Simulation summary

BaSrPdAg [F-43m], Ni substituting for Ag, 1 in 8 / PBEsol / D(E) averaged from about 0.4 eV below to about 0.4 eV above EF: 0.483 states/eV per atom
Ga₄Pd₂Sc₃ [P-6, no. 174] / LDA / D(E) averaged from about 0.4 eV below to about 0.4 eV above EF: 0.412 states/eV per atom
Ir₂Ti₂Ca [I4/mmm, no. 139], neutral calcium vacancy (V(Ca)), 25-atom cell / PBEsol / D(E) averaged from about 0.4 eV below to about 0.4 eV above EF: 0.713 states/eV per atom
Sn₃Rh₄As [Pm, no. 6] / PBEsol / D(E) averaged from about 0.4 eV below to about 0.4 eV above EF: 0.448 states/eV per atom
ordered Zr₁.₅Ti₁.₅Ir [R32, no. 155] / vdW-DF3-opt2 / D(E) averaged from about 0.4 eV below to about 0.4 eV above EF: 1.238 states/eV per atom
UOs2Si2 [Fmmm] / r2SCAN / D(E) averaged from about 0.4 eV below to about 0.4 eV above EF: 0.586 states/eV per atom / maximum local spin moment: 2.139 μB
BiAg₄Sb [F-43m, no. 216], neutral silver on the antimony site (Ag(Sb)), 48-atom cell / mBEEF / D(E) averaged from about 0.4 eV below to about 0.4 eV above EF: 0.386 states/eV per atom
MoIrCo3Ni3 [P-4m2], neutral Ir-on-Ni antisite (next to 4 Co, 4 Ir and 4 Ni), 32-atom cell / PBEsol / D(E) averaged from about 0.4 eV below to about 0.4 eV above EF: 1.306 states/eV per atom / spin polarisation near the Fermi level: -15.84 % / net magnetic moment of the simulation cell (spin only): 13.56 μB / maximum local spin moment: 0.946 μB
theta-CuAl₂, substitutional vanadium impurity at the copper site, 25% V / HSE06 / D(E) averaged from about 0.4 eV below to about 0.4 eV above EF: 0.412 states/eV per atom
D019 Ir₃W, substitutional copper impurity at the tungsten site (Cu(W)), 1 in 6 / HISS / D(E) averaged from about 0.4 eV below to about 0.4 eV above EF: 0.290 states/eV per atom
Hf6O [C2/m], N substituting for O, 1 in 4 / PBEsol / D(E) averaged from about 0.4 eV below to about 0.4 eV above EF: 0.685 states/eV per atom
MoW₂Nb₂C₅ [P3m1, no. 156], neutral tungsten vacancy (V(W)) (site 1 of 2), 40-atom cell / v2-sregTM / D(E) averaged from about 0.4 eV below to about 0.4 eV above EF: 0.444 states/eV per atom